Calculated properties

compound & case & theory & remark & mean electronic dielectric constant \\
\hline
nitrogen-doped t-Hf$_{0.5}$Zr$_{0.5}$O$_{2}$ (P42/nmc), anion-site dopant fraction 3.12%, compensating oxygen-vacancy fraction 1.56% of O sites & epitaxially strained to the (111) plane of the polar phase at +2% biaxial strain, in its own lowest-energy orientation, single Hf$_{16}$Zr$_{16}$O$_{61}$N$_{2}$ SQS & r2SCAN+rVV10 & not checked against measurements; the tetragonal cell is distorted, and is tetragonal only on average & 4.97 \\
Sr-W co-doped m-ZrO$_{2}$ (P21/c), 6.25 cat% Sr and 6.25 cat% W & zero stress, one Zr$_{28}$Sr$_{2}$W$_{2}$O$_{64}$ special quasirandom structure (SQS) & DFT (PBEsol) & not checked against measurements & 5.39 \\
monoclinic (P21/c) HfO2 with Sr on 6.25% of the cation sites and Nb on 12.5% of the cation sites & stress-free, one quasi-random Hf26Nb4Sr2O64 cell & DFT (PBEsol) & not checked against measurements & 5.15 \\
monoclinic (P21/c) ZrO2 with Ho on 6.25% of the cation sites and compensating vacancies on 1.56% of the O sites & stress-free, one quasi-random Zr30Ho2O63 cell & DFT (r2SCAN) & not checked against measurements & 4.76 \\
monoclinic (P21/c) HfO2 with La on 6.25% of the cation sites and compensating vacancies on 1.56% of the O sites, with the dopants filling adjacent cation planes in turn, normal to the polar phase's c axis & stress-free, Hf30La2O63 cell & DFT (r2SCAN) & not checked against measurements & 4.53 \\
monoclinic (P21/c) Hf0.5Zr0.5O2 with Sr on 3.12% of the cation sites and W on 3.12% of the cation sites & stress-free, one quasi-random Hf15Zr15SrWO64 cell & DFT (PBEsol) & not checked against measurements & 5.20 \\
Ba-Nb co-doped m-Hf$_{0.5}$Zr$_{0.5}$O$_{2}$ (P21/c), 6.25 cat% Ba and 12.5 cat% Nb & zero stress, one Hf$_{13}$Zr$_{13}$Nb$_{4}$Ba$_{2}$O$_{64}$ special quasirandom structure (SQS) & DFT (r2SCAN) & not checked against measurements; the monoclinic phase is strongly distorted & 4.80 \\
Eu-substituted polar orthorhombic ZrO$_{2}$ with Eu on 6.25% of cation sites and 1.56% of the O sites vacant to compensate it & zero stress, one Zr$_{30}$Eu$_{2}$O$_{63}$ special quasirandom structure (SQS) & r2SCAN+rVV10 & not checked against measurements & 4.98 \\
polar orthorhombic (Pca21) ZrO2 with C on 3.12% of the anion sites and compensating vacancies on 3.12% of the O sites & stress-free, Zr32C2O60 cell & r2SCAN+rVV10 & not checked against measurements & 5.33 \\
polar orthorhombic (Pca21) HfO$_{2}$ with S on 1.56% of the anion sites & variable-cell relaxation to zero stress, Hf$_{32}$O$_{63}$S supercell & DFT-LDA & not checked against measurements & 5.27 \\
monoclinic (P21/c) HfO2 with La on 6.25% of the cation sites and V on 6.25% of the cation sites & stress-free, one quasi-random Hf28La2V2O64 cell & DFT (r2SCAN) & not checked against measurements & 4.73 \\
polar orthorhombic (Pca21) Hf0.5Zr0.5O2 with La on 6.25% of the cation sites and Cl on 3.12% of the anion sites & stress-free, one quasi-random Hf15Zr15La2O62Cl2 cell & hybrid DFT (HSE06) & not checked against measurements & 4.57 \\
Y,Mo-codoped polar orthorhombic Hf$_{0.5}$Zr$_{0.5}$O$_{2}$ (Pca2₁) with 12.5% Y and 6.25% Mo on the cation sites & zero stress, one Hf$_{13}$Zr$_{13}$Y$_{4}$Mo$_{2}$O$_{64}$ special quasirandom structure (SQS) & r2SCAN+rVV10 & not checked against measurements & 4.98 \\
Y,P-codoped polar orthorhombic HfO$_{2}$ (Pca2₁) with 3.12% Y and 3.12% P on the cation sites & zero stress, one Hf$_{30}$YPO$_{64}$ special quasirandom structure (SQS) & r2SCAN+rVV10 & not checked against measurements & 4.64 \\
Lu-doped, O-deficient tetragonal HfO$_{2}$ (P42/nmc) with Lu on 6.25% of cation sites and compensating vacancies on 1.56% of O sites & epitaxially strained to the (111) plane of the polar phase at 0% biaxial strain, in its own lowest-energy orientation, single Hf$_{30}$Lu$_{2}$O$_{63}$ SQS & DFT (PBEsol) & not checked against measurements; the tetragonal cell is distorted, and is tetragonal only on average & 5.09 \\
Ba-Mo co-doped m-HfO$_{2}$ (P21/c), 3.12 cat% Ba and 3.12 cat% Mo & zero stress, one Hf$_{30}$BaMoO$_{64}$ special quasirandom structure (SQS) & r2SCAN+rVV10 & not checked against measurements & 4.76 \\
Pca2_1 Hf$_{0.5}$Zr$_{0.5}$O$_{2}$:(Gd,Si) with 6.25% Gd and 3.12% Si on the cation sublattice and 1.56% charge-compensating V_O on the O sublattice & zero stress, one Zr$_{15}$Hf$_{14}$Gd$_{2}$SiO$_{63}$ special quasirandom structure (SQS) & DFT (r2SCAN) & not checked against measurements & 4.76 \\
tetragonal Hf$_{0.5}$Zr$_{0.5}$O$_{2}$:Sr,W (P42/nmc, 6.25% Sr and 6.25% W relative to all cations) & zero stress, one Hf$_{14}$Zr$_{14}$Sr$_{2}$W$_{2}$O$_{64}$ special quasirandom structure (SQS) & hybrid DFT (HSE06) & not checked against measurements; the tetragonal cell is distorted, and is tetragonal only on average & 4.51 \\
polar orthorhombic (Pca21) Hf$_{0.5}$Zr$_{0.5}$O$_{2}$ with Se on 6.25% of the anion sites & zero stress, one Hf$_{16}$Zr$_{16}$O$_{60}$Se$_{4}$ special quasirandom structure (SQS) & DFT-LDA & not checked against measurements & 6.11 \\
tetragonal polymorph of Hf$_{0.25}$Zr$_{0.75}$O$_{2}$ (P42/nmc) with titanium replacing 6.25% of the host cations & zero stress, one Zr$_{23}$Hf$_{7}$Ti$_{2}$O$_{64}$ special quasirandom structure (SQS) & hybrid DFT (HSE06) & not checked against measurements; the cell is held, and may deform if free & 4.70 \\
t-ZrO$_{2}$ (space group P42/nmc) co-doped with 6.25% La and 6.25% Sc on cation sites plus 3.12% compensating V_O per O site & zero stress, one Zr$_{28}$La$_{2}$Sc$_{2}$O$_{62}$ special quasirandom structure (SQS) & r2SCAN+rVV10 & not checked against measurements; the tetragonal cell is distorted, and is tetragonal only on average; the cell is held, and may deform if free & 5.01 \\
Mg,Nb-codoped polar orthorhombic HfO$_{2}$ (Pca2₁) with 3.12% Mg and 6.25% Nb on the cation sites & zero stress, one Hf$_{29}$Nb$_{2}$MgO$_{64}$ special quasirandom structure (SQS) & hybrid DFT (HSE06) & not checked against measurements & 4.48 \\
tetragonal Hf$_{0.5}$Zr$_{0.5}$O$_{2}$:Al,Mo (P42/nmc, 12.5% Al and 6.25% Mo relative to all cations) & zero stress, one Hf$_{13}$Zr$_{13}$Al$_{4}$Mo$_{2}$O$_{64}$ special quasirandom structure (SQS) & DFT (PBEsol) & not checked against measurements; the tetragonal cell is distorted, and is tetragonal only on average & 5.31 \\
lanthanum- and hydrogen-doped tetragonal HfO$_{2}$ (space group P42/nmc) with La on 6.25% of the cation sites and H on 3.12% of the anion sites & zero stress, one Hf$_{30}$La$_{2}$O$_{62}$H$_{2}$ special quasirandom structure (SQS) & DFT (PBEsol) & not checked against measurements; the tetragonal cell is distorted, and is tetragonal only on average & 5.19 \\
tetragonal polymorph of Hf$_{0.5}$Zr$_{0.5}$O$_{2}$ (P42/nmc) with tin replacing 6.25% of the host cations & epitaxially strained to the (111) plane of the polar phase at -2% biaxial strain, in its own lowest-energy orientation, single Hf$_{15}$Zr$_{15}$Sn$_{2}$O$_{64}$ SQS & DFT-LDA & not checked against measurements; the tetragonal cell is distorted, and is tetragonal only on average & 5.22 \\
carbon-doped t-HfO$_{2}$ (P42/nmc), anion-site dopant fraction 3.12%, compensating oxygen-vacancy fraction 3.12% of O sites & variable-cell relaxation to zero stress, Hf$_{32}$C$_{2}$O$_{60}$ supercell & hybrid DFT (HSE06) & not checked against measurements; the tetragonal cell is distorted, and is tetragonal only on average & 4.66 \\
polar orthorhombic (Pca21) ZrO2 with Al on 3.12% of the cation sites and H on 1.56% of the anion sites & stress-free, one quasi-random Zr31AlO63H cell & hybrid DFT (HSE06) & not checked against measurements & 4.66 \\
tetragonal (P42/nmc) HfO2 with S on 3.12% of the anion sites & stress-free, Hf32O62S2 cell & DFT (r2SCAN) & not checked against measurements; the tetragonal cell is distorted, and is tetragonal only on average & 4.87 \\
Mg-substituted polar orthorhombic Hf$_{0.25}$Zr$_{0.75}$O$_{2}$ with Mg on 6.25% of cation sites and 3.12% of the O sites vacant to compensate it & zero stress, one Zr$_{23}$Hf$_{7}$Mg$_{2}$O$_{62}$ special quasirandom structure (SQS) & DFT-LDA & not checked against measurements & 5.25 \\
polar orthorhombic (Pca21) ZrO2 with La on 6.25% of the cation sites and Cl on 3.12% of the anion sites & stress-free, one quasi-random Zr30La2O62Cl2 cell & DFT-LDA & not checked against measurements & 5.53 \\
Gd-substituted polar orthorhombic Hf$_{0.75}$Zr$_{0.25}$O$_{2}$ with Gd on 12.5% of cation sites and 3.12% of the O sites vacant to compensate it & zero stress, one Hf$_{21}$Zr$_{7}$Gd$_{4}$O$_{62}$ special quasirandom structure (SQS) & r2SCAN+rVV10 & not checked against measurements & 4.69 \\
monoclinic (P21/c) HfO2 with N on 1.56% of the anion sites and H on 1.56% of the anion sites & stress-free, Hf32O62NH cell & r2SCAN+rVV10 & not checked against measurements & 4.63 \\